| Crystal | Space group | Case | Functional | Remark | Result |
|---|---|---|---|---|---|
| AlZnMn₂ | P4/mmm | - | PET-OMat-S (machine-learned potential) | - | compression modulus 103 GPa |
| Sc4YN5 | C2/m | - | PBE | - | atomic volume 12.2 Å3/atom |
| GaIn₂AsSb₂ | P3m1 | Se incorporated on the Sb sublattice (Se_Sb) (next to 1 Ga and 3 In), 1 in 8 | PBEsol | doubtful | energy of substitution -0.60 eV |
| HfZrS4 | C2/m | sheet, 2 layers | HSE06@PBE | - | theoretical minimum direct band gap 2.156 eV |